Sr on top of Si (001); r²SCAN with HSE06 band edges; Schottky barrier height for electrons 0.136 eV; Schottky barrier height for holes 0.983 eV